DFT results

When ZnNi4O5 [C2/m] (at 600 K) is calculated with r2SCAN+U, the median phonon mean free path for heat conduction is 39 nm, the thermal-conductivity-weighted median phonon group velocity is 3.6 km/s and the median phonon scattering time for heat-carrying modes is 9.9 ps.
We ran r²SCAN on orthorhombic Mg2AlO5B [No. 55] (600 K) and found that its median phonon mean free path for heat conduction is 13 nm, its thermal-conductivity-weighted median phonon group velocity is 5.3 km/s and its median phonon scattering time for heat-carrying modes is 2.0 ps.